Calculated properties

[r2SCAN with HSE06 band edges] titanium tin oxide TiSnO4 (I4_1md, tetragonal), hydrogen interstitial defect, under the most favorable growth conditions for the defect (remark: further charges may be stable): midgap formation energy = -0.32 eV